{"formula": "tetragonal SbAlO2S", "sg": "#99", "xc": "r²SCAN", "hole mass (harmonic mean over directions) [m_e]": 0.475}
{"formula": "PbCd2SSe2", "sg": "P3m1", "xc": "r²SCAN", "volume [Å³/atom]": 24}
{"formula": "tetragonal Ga2ZnAgLa", "sg": "#119", "xc": "OFR2", "formation energy [eV/atom]": -0.5}
{"formula": "AlGa3Se4", "sg": "C2", "xc": "DD-r2SCANH", "computed band gap [eV]": 2.0}
{"formula": "trigonal Ga3Fe2", "sg": "#164", "xc": "r²SCAN", "lattice constant a [Å]": 4.159, "lattice constant c [Å]": 4.933, "density [g/cm³]": 7.212, "mean distance to the nearest neighbour [Å]": 2.419}
{"formula": "SrCa3Te2S2", "sg": "Cmmm", "xc": "PBEsol", "volume [Å³/atom]": 28}
{"formula": "rhombohedral CdTe", "sg": "#160", "xc": "DD-RSH-CAM", "computed smallest direct gap [eV]": 1.817, "lab value": "CdTe (F-43m): band gap 1.5 eV (bulk)"}
{"formula": "tetragonal Zn2HgMgS4", "sg": "#115", "xc": "PET-OMAD-S+D3(BJ) (machine-learned potential)", "lowest optical phonon at the zone centre (negative if imaginary) [cm⁻¹]": 34.40}
{"formula": "triclinic CuY3S6", "sg": "#2", "xc": "PBEsol", "formation energy [eV/atom]": -1.6}
{"formula": "orthorhombic BaHN", "sg": "#62", "xc": "r2SCAN+D3(BJ)", "formation energy [eV/atom]": -0.8, "lab value": "BaHN (Fm-3m): formation enthalpy -225 kJ/mol, or -0.777 eV/atom (298 K)"}
{"formula": "monoclinic Al4SrO7", "sg": "#15", "case": "uniaxially strained by -2% along [010]", "xc": "r²SCAN", "longest distance from Al to its first shell of neighbours [Å]": 1.809, "mean transverse strain [%]": 0.516}
{"formula": "rhombohedral Nb3C2", "sg": "#160", "xc": "HISS", "computed band gap [eV]": 0.0}
{"formula": "Sc4Au3In", "sg": "R-3m", "case": "+2% biaxial strain in the (10-10) plane, other dimensions held", "xc": "HSE06", "density of states within about 0.2 eV of the Fermi level [states/eV per atom]": 0.521, "energy relative to the unstrained cell [meV/atom]": 10.99, "mean in-plane stress, positive in tension [GPa]": 4.123}
{"formula": "α-ThSi2-type LaSi2", "sg": "#141", "xc": "PBEsol", "volume [Å³/atom]": 21}
{"formula": "Ni3In", "sg": "P63/mmc", "case": "-2.4% uniaxial strain along [1-100]", "xc": "PET-OMat-S (machine-learned potential)", "remark": "without LO-TO splitting", "highest zone-center phonon frequency [cm-1]": 265}
{"formula": "cubic TaGaBa2O6", "sg": "#225", "xc": "LDA", "remark": "doubtful", "hole mass (harmonic mean over directions) [m_e]": 1.272}
{"formula": "In3Al2P2Sb3", "sg": "R3m", "xc": "HSE06", "formation energy [eV/atom]": -0.2}
{"formula": "monoclinic Ga2In2AsP2Sb", "sg": "#3", "case": "(100) plane strained biaxially by -2%", "xc": "r²SCAN", "lowest optical phonon at the zone centre (negative if imaginary) [cm⁻¹]": 56.09}
{"formula": "rhombohedral Be3Hg4Se2Te5", "sg": "#160", "xc": "PBE0+SOC", "computed smallest direct gap [eV]": 0.642}
{"formula": "CsCl-type CoSi", "sg": "#221", "xc": "HSE12s", "computed band gap [eV]": 0.0}
{"formula": "tetragonal AlPS4", "sg": "#82", "case": "+1.5% (001) biaxial strain, out-of-plane dimension fixed", "xc": "PBEsol", "energy relative to the unstrained cell [meV/atom]": 0.738, "mean in-plane stress, positive in tension [GPa]": 0.656}
{"formula": "NiIn2", "sg": "Fm-3m", "xc": "SevenNet-l3i5 (machine-learned potential)", "volume [Å³/atom]": 20}
{"formula": "tetragonal Ti2Zr3Al", "sg": "#123", "xc": "r2SCAN+SOC", "formation energy [eV/atom]": -0.1}
{"formula": "tetragonal AgMgTi4Zr6", "sg": "#139", "xc": "r²SCAN", "density [g/cm³]": 5.862, "mean distance to the nearest neighbour [Å]": 3.009, "lattice constant a [Å]": 4.311, "lattice constant c [Å]": 26.55, "mean distance from the Mg site to its 12 nearest neighbours [Å]": 3.147}
{"formula": "GaVO4", "sg": "I-4", "xc": "PBEsol", "shear modulus (Hill average) [GPa]": 8.47, "Young's modulus (Hill average) [GPa]": 19.23, "elastic constant C11 [GPa]": 31.27, "elastic constant C12 [GPa]": -15.83, "elastic constant C13 [GPa]": 5.66}
{"formula": "cubic MoYRa2O6", "sg": "#225", "case": "(001) plane strained biaxially by -0.75%", "xc": "PBEsol", "volume [Å³/atom]": 15}
{"formula": "orthorhombic NiPSe", "sg": "#31", "xc": "MACE-MPA-0 (machine-learned potential)", "remark": "without LO-TO splitting", "highest zone-center phonon frequency [cm-1]": 310}
{"formula": "tetragonal Ni2YbSi2", "sg": "#139", "case": "(100) plane strained biaxially by +0.75%", "xc": "HSE06", "computed band gap [eV]": 0.0}
{"formula": "tetragonal AlNiCo2", "sg": "#123", "xc": "OFR2", "net magnetic moment [μB/atom]": 0.7}
{"formula": "orthorhombic NiMg2O3", "sg": "#71", "case": "uniaxially strained by -1% along [100]", "xc": "PBEsol+U", "volume [Å³/atom]": 9}
{"formula": "tetragonal SnGeTe4", "sg": "#112", "xc": "HISS", "remark": "doubtful: it relaxed to a cell whose proportions differ from the given one's by over 8%", "hole mass (harmonic mean over directions) [m_e]": 0.315}
{"formula": "rhombohedral BiFeO3", "sg": "R3c", "xc": "r2SCAN+rVV10", "net magnetic moment [μB/atom]": 0.0, "lab value": "BiFeO3 (perovskite): saturation moment per atom 0.01 μB (in a saturating field, 5 K, weak ferromagnetism of canted antiferromagnet, epitaxial film, SQUID magnetometry)"}